First-principles data

According to DFT-HSE06, Ca2ZnWO6 [R3, rhombohedral] has an atomic volume of 12.0 Å3/atom.